HSE06 on r2SCAN geometries predicts that an O atom (bonded to 3 In and 1 Ga; to 2 In and 1 Ga without the defect; 3.05 Å from the defect) at an O vacancy holding two H (charge +2; as one H on metal and a hydroxyl; the missing O was bonded to 2 In and 2 Ga; nearest metals Ga at 1.8 Å, Ga at 1.9 Å, In at 2.7 Å, In at 3.2 Å and Ga at 3.5 Å) in amorphous In-Ga-O with In:Ga = 2:1 (remark: such values missed their lab check; a learned potential made the glass; includes a lasting rearrangement of the glass) has a nuclear quadrupole coupling constant C_Q of ¹⁷O of 3.66 MHz.

HSE06 on r2SCAN geometries predicts that an O atom (bonded to 2 In and 1 Zn; 2.64 Å from the defect) at an O vacancy (charge +2; the missing O was bonded to 1 In and 3 Zn; nearest metals Zn at 2.2 Å, Zn at 2.2 Å, In at 2.6 Å, Zn at 2.6 Å and Zn at 3.5 Å) in amorphous In-Zn-O with In:Zn = 1:3 (remark: such values missed their lab check; a learned potential made the glass) has a nuclear quadrupole coupling constant C_Q of ¹⁷O of -4.47 MHz.

r2SCAN predicts that an O atom (bonded to 1 In and 2 Ga; to 1 In, 2 Ga and 1 Zn without the defect; 3.34 Å from the defect) at interstitial H (charge -1; as a hydroxyl; nearest metals In at 2.6 Å, In at 2.7 Å, In at 2.7 Å, In at 2.8 Å and In at 2.9 Å) in non-crystalline In–Ga–Zn oxide with [In]:[Ga]:[Zn] = 2:3:1 (remark: such values missed their lab check; a learned potential made the glass; it may ionize in a larger cell; metals trap two of the electrons, and in HSE06 such forms are almost never as stable as charge +1; includes a lasting rearrangement of the glass) has a nuclear quadrupole coupling constant C_Q of ¹⁷O of 4.95 MHz and a η_Q of 0.67.

HSE06 on r2SCAN geometries predicts that an O atom (bonded to 2 Ga and 2 Zn; to 2 Ga and 1 Zn without the defect; 3.16 Å from the defect) at an O vacancy holding one H (charge +1; as H on metal; the missing O was bonded to 2 In, 1 Ga and 1 Zn; nearest metals In at 2.0 Å, Zn at 2.1 Å, In at 2.4 Å, Ga at 3.0 Å and Ga at 3.3 Å) in non-crystalline In–Ga–Zn oxide with [In]:[Ga]:[Zn] = 1:3:2 (remark: such values missed their lab check; a learned potential made the glass; the sign means little, as η is near 1) has a nuclear quadrupole coupling constant C_Q of ¹⁷O of -1.78 MHz.

LAK on r2SCAN geometries predicts that an O atom (bonded to 1 In, 1 Ga and 2 Zn; to 1 Ga and 2 Zn without the defect; 3.08 Å from the defect) at an O vacancy (charge 0; the missing O was bonded to 1 Ga and 2 Zn; nearest metals Ga at 1.4 Å, Zn at 1.5 Å, Zn at 2.1 Å, Zn at 3.1 Å and In at 3.5 Å) in non-crystalline In–Ga–Zn oxide with [In]:[Ga]:[Zn] = 2:1:3 (remark: such values missed their lab check; a learned potential made the glass) has a nuclear quadrupole coupling constant C_Q of ¹⁷O of 3.31 MHz.

LAK on r2SCAN geometries gives an O atom (bonded to 1 Ga and 3 Zn at 1.88 to 2.15 Å) in amorphous Ga-Zn-O with Ga:Zn = 1:5 (defect-free quenched configuration #7) (remark: such values missed their lab check; a learned potential made the glass) a nuclear quadrupole coupling constant C_Q of ¹⁷O of -1.87 MHz.

HSE06 on r2SCAN geometries predicts that an O atom (bonded to 3 Ga; 2.70 Å from the defect) at an O vacancy holding one H (charge +1; as H on metal; the missing O was bonded to 3 Ga; nearest metals Ga at 1.8 Å, Ga at 2.2 Å, Ga at 2.3 Å, Ga at 3.1 Å and Ga at 3.6 Å) in Ga2O3 in the amorphous state (remark: such values missed their lab check; a learned potential made the glass) has a nuclear quadrupole coupling constant C_Q of ¹⁷O of 4.92 MHz.

r2SCAN gives an O atom (bonded to 3 Ga; to 2 Ga and 1 Zn without the defect; 3.12 Å from the defect) at an O vacancy (charge +2; the missing O was bonded to 2 Ga and 1 Zn; nearest metals Ga at 2.3 Å, Ga at 2.5 Å, Ga at 2.6 Å, Zn at 3.1 Å and Ga at 3.4 Å) in amorphous Ga-Zn-O with Ga:Zn = 2:1 (remark: such values missed their lab check; a learned potential made the glass) a nuclear quadrupole coupling constant C_Q of ¹⁷O of 3.90 MHz and a η_Q of 0.83.